Simulation summary

[PBEsol] Cd₂HgZnTe₄ [Cm, monoclinic]: hole eff. mass (directional harmonic avg.) = 0.081 mₑ, polycrystalline shear modulus in the Voigt-Reuss-Hill approximation = 15.93 GPa, Hill Young's modulus EH = 42.58 GPa, ν (Hill average) = 0.336, longitudinal sound velocity vl (polycrystalline) = 3.181 km/s
[PBEsol] SrHfNiAs₂ [I4̄m2, tetragonal]: polycrystalline shear modulus in the Voigt-Reuss-Hill approximation = 28.47 GPa, Hill Young's modulus EH = 75.31 GPa, C11 = 128.4 GPa, C12 = 56.88 GPa, C13 = 46.78 GPa, C33 = 91.14 GPa
[HSE06] HfV2C2N [P3m1]: DOS near EF (about ±0.2 eV) = 0.230 states/eV per atom
[r2SCAN] CuCdAlS₃ [Cm, monoclinic], +2% (001) biaxial strain (remark: without LO-TO splitting): ω_max(Γ) = 464 cm⁻¹
[LDA] AuSnSb [P3m1, trigonal]: cell volume per atom = 24 Å³ per atom
[r²SCAN+rVV10] BaIrNiGa [R3m, rhombohedral]: DOS near EF (about ±0.2 eV) = 0.709 states/eV per atom, mean Fermi speed = 2.404 10⁵ m/s, Drude plasma energy ħω_p averaged over directions = 2.035 eV, free-carrier plasma energy in the ab plane = 2.373 eV, free-carrier plasma energy in the c direction = 1.079 eV, orientation-averaged ρλ product = 36.61 10⁻¹⁶ Ω m²
[r2SCAN] In₃Ga₃P₄Sb₂ [P3m1, trigonal]: cell volume per atom = 26 Å³ per atom
[HSE06] Y₃Si [Pm3̄m, cubic]: DOS near EF (about ±0.2 eV) = 1.064 states/eV per atom, mean Fermi speed = 3.837 10⁵ m/s
[MACE-MPA-0 (machine-learned potential)] Mo₆RuCu [Pm3̄, cubic]: bulk modulus B0 = 266 GPa
[LDA] Hf3TiPd2 [P4mm], -2.4% biaxial strain in the (001) plane (remark: doubtful): energy relative to the unstrained structure = 7.396 meV per atom
[PET-OMAD-S (machine-learned potential)] NaAsSe₂ [R3m, rhombohedral]: lowest zone-centre optic mode frequency (negative when imaginary) = 68.39 cm⁻¹
[AM05] Be₄Te₃Se [Amm2, orthorhombic] (remark: without LO-TO splitting): ω_max(Γ) = 528 cm⁻¹
[LDA] PbCdSn₂Se₄ [P2/m, monoclinic]: polycrystalline shear modulus in the Voigt-Reuss-Hill approximation = 28.51 GPa, Hill Young's modulus EH = 74.17 GPa, ν (Hill average) = 0.301, longitudinal sound velocity vl (polycrystalline) = 3.724 km/s, polycrystalline transverse sound velocity = 1.988 km/s, θD from elastic constants = 225.8 K
[HSE03] Zr₂AgIn [Cmmm, orthorhombic]: cell volume per atom = 21 Å³ per atom
[r2SCAN] Sr₂Ag₂PAs [P6̄m2, hexagonal] (remark: without LO-TO splitting): ω_max(Γ) = 215 cm⁻¹
[r2SCAN] Rh₃PtAl₄ [Pmmm, orthorhombic]: cell volume per atom = 14 Å³ per atom
[LDA] B1 HfC: DOS near EF (about ±0.2 eV) = 0.146 states/eV per atom, Drude plasma energy ħω_p averaged over directions = 3.501 eV, orientation-averaged ρλ product = 27.42 10⁻¹⁶ Ω m²
[r²SCAN+D3(BJ)] Cs₃AuSeS [R3c, rhombohedral] (remark: without LO-TO splitting): ω_max(Γ) = 334 cm⁻¹
[HSE06] Fe2CoSn [F-43m]: formation energy from the elements = 0.0 eV per atom
[PBEsol] Au₃Cu₅ [Cmmm, orthorhombic], -2.4% (001) biaxial strain: lowest zone-centre optic mode frequency (negative when imaginary) = 54.61 cm⁻¹
[MACE-MPA-0 (machine-learned potential)] In₂Au₂Ag [P3̄m1, trigonal]: bulk modulus B0 = 64 GPa
[PBEsol] InGaS2 [P21/m], +2.4% biaxial strain in the (010) plane, other dimensions held: lowest zone-centre optic mode frequency (negative when imaginary) = 36.34 cm⁻¹
[HSE06] NiCu₄Sn [F4̄3m, cubic]: DOS near EF (about ±0.2 eV) = 0.470 states/eV per atom
[MACE-MPA-0 (machine-learned potential)] Pt₅Pd [Cmmm, orthorhombic] (remark: without LO-TO splitting): ω_max(Γ) = 189 cm⁻¹